DFT results

1. CoAg₆Cu₅ in Immm, lattice fixed to that of CoPt₆Cu₅: PBEsol average DOS within approximately ±0.4 eV of the Fermi level 0.504 states/eV per atom, near-E_F spin polarization -44.94 %, largest local magnetic moment (spin contribution) 1.480 Bohr magnetons
2. Nb₄W₂Si₃Ge in Immm: HSE06 average DOS within approximately ±0.4 eV of the Fermi level 0.459 states/eV per atom